1. monoclinic gallium oxide (space group C2/m, no. 12), brittle cleavage parallel to the (111) crystallographic plane, β-Ga2O3 structure, b < c < a, β = 104°, cleaved between atomic layers 1.16 Å apart, both surfaces O-terminated: DFT-r2SCAN density of broken bonds 14.5 per nm², longitudinal elastic stiffness along the plane's normal 310 GPa
2. cubic lithium fluoride (space group Fm-3m, no. 225), brittle cleavage parallel to the (111) crystallographic plane, cleaved between atomic layers 1.15 Å apart, one surface Li-terminated and the other F-terminated: DFT-r2SCAN density of broken bonds 43.5 per nm², longitudinal elastic stiffness along the plane's normal 176 GPa